[HSE06] GaN, W-on-Ga substitution (WGa), charge +1, spin 1, about C3v symmetry, nucleus: W with 4 N at 1.98 to 2.03 Å, part of the defect and with the most spin (remark: transition-metal guests' couplings missed their lab check; much of the isotropic part may be the PAW potential's error; the PAW potential made test molecules' isotropic parts too large; the orbital term is left out, and may be large; the isotropic part lacks core polarization; in a test radical the isotropic part was over 25% off the all-electron value): ¹⁸³W isotropic hyperfine coupling constant = -121 MHz
[HSE06] monoclinic HfO2 in P21/c, Sc on Hf's site next to W on Hf's site, charge -1, spin 1, about C1 symmetry, nucleus: W with 7 O at 1.99 to 2.21 Å, part of the defect and with the most spin (remark: transition-metal guests' couplings missed their lab check; much of the isotropic part may be the PAW potential's error; the PAW potential made test molecules' isotropic parts too large; the orbital term is left out, and may be large; the isotropic part lacks core polarization; in a test radical the isotropic part was over 25% off the all-electron value): ¹⁸³W isotropic hyperfine coupling constant = -178 MHz
[DD-PBE0 on HSE06 geometries] HfZrO4 in No. 7, Al–W complex (AlZr–WHf), polar orthorhombic phase, Hf and Zr in alternate (001) planes, charge 0, spin 1/2, about C1 symmetry, nucleus: W with 7 O at 1.91 to 2.25 Å, part of the defect and with the most spin (remark: transition-metal guests' couplings missed their lab check; much of the isotropic part may be the PAW potential's error; the PAW potential made test molecules' isotropic parts too large; the orbital term is left out, and may be large; the isotropic part lacks core polarization): ¹⁸³W isotropic hyperfine coupling constant = -197 MHz